First-principles data

Crystal & Space group & Case & Method & Result \\
\hline
Al5As2P3 & R3m & (0001) in-plane biaxial strain of +1.5%, no out-of-plane cell relaxation & r2SCAN & wavenumber of the lowest-lying optical phonon at the Brillouin zone centre (negative if imaginary) 65.56 cm^-1; ε∞ (isotropic average) 7.733; orientationally averaged refractive index in the long-wavelength limit 2.781; birefringence n∥ − n⊥ relative to the optic axis -0.020 \\
YInO3 & R3c & - & HSEsol & Hill-averaged shear modulus GH 65.09 GPa; VRH Young's modulus 172.7 GPa; frequency of the highest optical mode at Γ in the computed cell 618.1 cm^-1; mixing enthalpy with respect to R-3c In2O3 and R-3c Y2O3 8.845 meV per atom; ν (Hill average) 0.327; isotropic aggregate VP 6.319 km/s \\
Cd4ZnSe5 & I-4m2 & - & rev-vdW-DF2 & theoretical VBM–CBM gap 0.42 eV \\
Ca3At4I2 & P-1 & - & rVV10 & atomic volume 42.1 Å³ per atom \\
LuInV2O8 & I-4m2 & - & PBEsol & ε∞ (isotropic average) 4.744; orientationally averaged refractive index in the long-wavelength limit 2.178; birefringence n∥ − n⊥ relative to the optic axis 0.169 \\
MgInAlO4 & R3m & - & PBEsol & electron band mass 0.30 m0 \\
Ba2Y2O5 & C2/m & -4.5% uniaxial strain along [100] & r²SCAN+D3(BJ)-ATM & ε∞ (isotropic average) 3.952; orientationally averaged refractive index in the long-wavelength limit 1.988 \\
Ga2AlSb3 & C2221 & - & GW (G0W0 from r²SCAN) & theoretical VBM–CBM gap 1.31 eV \\